Simulation summary

LAK on r²SCAN geometries gives a Zn atom (bonded to 4 O; 3.92 Å from the defect) at interstitial H (charge -1; as a hydroxyl; nearest metals Zn at 2.3 Å, Zn at 2.4 Å, Zn at 2.7 Å, In at 2.7 Å and In at 3.0 Å) in amorphous InZnO_x (In/Zn = 2/1) (remark: such values missed their lab check; a learned potential made the glass; it may ionize in a larger cell; metals trap two of the electrons, and in HSE06 such forms are almost never as stable as charge +1) an electric quadrupole interaction constant C_Q(⁶⁷Zn) of -16.0 MHz.
HSE06 on r²SCAN geometries gives a Zn atom (bonded to 4 O; 3.47 Å from the defect) at an O vacancy holding one H (charge +1; as H on metal; the missing O was bonded to 4 Zn; nearest metals Zn at 1.9 Å, Zn at 1.9 Å, Zn at 2.0 Å, Zn at 2.5 Å and Zn at 3.5 Å) in amorphous InZnO_x (In/Zn = 1/2) (remark: such values missed their lab check; a learned potential made the glass) an electric quadrupole interaction constant C_Q(⁶⁷Zn) of -23.8 MHz.